N_Si near the SiO2/Si(001) interface (2.9 Å into the Si from interface 2, at a site bonded to 4 Si) was studied in hybrid DFT (HSE06) (remark: one site in one model; this method missed its lab check), where its effective U for charge state 0 equals 0.73 eV.
One impact of a neutral 25 eV Ar atom on Ge(100)-2×1 fully covered by Cl-Ge-Ge-Cl dimers (normal incidence at 0 K, aimed 0.1 Å off the highest Ge, the path missing an Cl 2.0 Å above the top by 0.70 Å and a top-level Ge by 0.10 Å) was studied in DFT (r2SCAN) (remark: not checked against measurements; not converged with the k-mesh; one trajectory, not a mean), where its net energy change of the relaxed slab plus any departed species at rest, relative to the pristine slab and the free projectile equals 6.12 eV.
An ordered monolayer of the phosphonic acid C12H27O3P (R-PO(OH)2 → RPO3H* + ½ H2, R = dodecyl) on unmodified aluminum (111) was studied in rev-vdW-DF2 (remark: this kind of calculation missed its lab check), where its SAM packing density with the lowest energy per adsorbate (3.63 vs 4.15 vs 4.84) equals 3.63 molecules/nm².
Within PBE0-D3(BJ)/SMD//B3LYP-D4, Si–F bond cleavage in Si(OH)3-F by H2O in aqueous solution (associative mechanism, in pure water, 6 extra water molecules treated explicitly) (remark: this method missed its lab check; in ωB97M-V/SMD it lies below a neighboring minimum, so is no barrier from that side) is found to have a free energy of the hydrogen-transfer transition state TS2 with respect to the isolated reactants at 25 °C of 32.4 kJ/mol.